According to PBE, Li4PbO4 in Cmcm has a volumetric mass density of 4.87 g/cc, a formation energy with respect to competing phases of -34 meV per atom and a cohesive energy (E_coh) of 4.04 eV per atom. As measured, it has a density of 4.98 g/cm³ (orthorhombic).
At the r2SCAN level, KFeTe2 in I-4m2 shows a volumetric mass density of 4.52 g/cc, a formation energy with respect to competing phases of 67 meV per atom and a cohesive energy (E_coh) of 3.08 eV per atom.
At the r2SCAN level, AgBi2FeS5 in P2/m shows a volumetric mass density of 5.55 g/cc and a cohesive energy (E_coh) of 3.37 eV per atom.
According to r²SCAN+U, CuCoF6 in P2_1/c has a volumetric mass density of 4.27 g/cc and a formation energy with respect to competing phases of -10 meV per atom.